Ca2LaUO6 (Pc)
functional: r2SCAN+U
local magnetic moment on U: 0.88 μ_B

Co3MnN4 (I-42m)
functional: r²SCAN
average partial charge on cobalt by Bader partitioning: 1.11 e
average partial charge on manganese by Bader partitioning: 1.49 e
average partial charge on nitrogen by Bader partitioning: -1.21 e

Cs₂NiTe₂ (#71)
functional: r2SCAN+rVV10
electron effective mass along a: 0.62 mₑ
conduction-band effective mass along b: 0.85 mₑ
effective mass of electrons along the crystallographic c axis: 5.2 mₑ

potassium metaperiodate (KIO₄) (#88)
functional: r²SCAN
bulk modulus: 26 GPa

CaNi₃B₂ (#191)
functional: r²SCAN
optical absorption per unit volume of a small spherical particle in water between 400 and 700 nm: 23 μm²/μm³
optical absorption per unit volume of a small spherical particle in water between 700 and 1350 nm: 5.1 μm²/μm³

Cs₂NpO₂Br₄ (#12)
functional: r2SCAN+U
local magnetic moment on Np: 0.84 μ_B
local magnetic moment on O: -0.04 μ_B

GaAlN₂ (#122)
functional: r²SCAN
11 component of the elastic stiffness tensor in Voigt notation: 296 GPa
12 component of the elastic stiffness tensor in Voigt notation: 157 GPa
13 component of the elastic stiffness tensor in Voigt notation: 157 GPa
33 component of the elastic stiffness tensor in Voigt notation: 297 GPa
44 component of the elastic stiffness tensor in Voigt notation: 177 GPa
66 component of the elastic stiffness tensor in Voigt notation: 176 GPa

ZrP₂S₈ (#118)
functional: r2SCAN+rVV10
mean Bader atomic volume of zirconium: 12.2 Å^3
mean Bader atomic volume of phosphorus: 9.9 Å^3
mean Bader atomic volume of sulfur: 30.2 Å^3

Sc₆Sn₂Ge (#189)
functional: r²SCAN
reflectance (λ = 450 nm): 47 %
reflectance (λ = 550 nm): 47 %
reflectance (λ = 633 nm): 48 %
reflectance (λ = 650 nm): 49 %

Ag₂NpI₈ (#12)
functional: r2SCAN+rVV10
formation energy from the elements: -0.6 eV per atom

FeRu₅ (#38)
functional: r²SCAN
minimum iron–ruthenium bond distance d_min: 2.62 Å
first-neighbor distance r(Ru–Ru): 2.63 Å

CaICl₂ (#2)
functional: r2SCAN+rVV10
electric field gradient Vzz at Ca: 1.48 ×10²¹ V/m²
asymmetry parameter η of the Ca EFG tensor: 0.04
magnitude of e²qQ/h at the Ca site: 1.46 MHz
highest zero-field quadrupole resonance frequency of the Ca nuclei: 0.313 MHz
electric field gradient Vzz at I: 145 ×10²¹ V/m²
asymmetry parameter η of the I EFG tensor: 0.02

MgCu₂ (#194)
functional: r²SCAN
optical absorption per unit volume of a small spherical particle in water between 400 and 700 nm: 21 μm²/μm³
optical absorption per unit volume of a small spherical particle in water between 700 and 1350 nm: 1.3 μm²/μm³

Ti4FeCo5 (P4/mmm)
functional: r²SCAN
optical absorption per unit volume of a small spherical particle in water between 400 and 700 nm: 8.3 μm²/μm³
optical absorption per unit volume of a small spherical particle in water between 700 and 1350 nm: 4.9 μm²/μm³

AgAuF₆ (#148)
functional: r²SCAN
11 component of the elastic stiffness tensor in Voigt notation: 17.3 GPa
12 component of the elastic stiffness tensor in Voigt notation: -3.3 GPa
13 component of the elastic stiffness tensor in Voigt notation: 10.6 GPa
33 component of the elastic stiffness tensor in Voigt notation: 26.7 GPa
44 component of the elastic stiffness tensor in Voigt notation: 13.9 GPa
14 component of the elastic stiffness tensor in Voigt notation: -8.0 GPa

MgHf (Pmmn)
functional: r²SCAN
wavelength at the reflectance minimum: 440 nm
minimum reflectance of the dip: 57 %